DFT results

At the BEEF-vdW level, LuRuSn (P4/nmm) shows a volume per atom of 22 A^3/atom. At the PBEsol level, ordered Cs0.25Rb0.75Cl2 (Cm) shows a Debye characteristic temperature from elastic data of 119.9 K.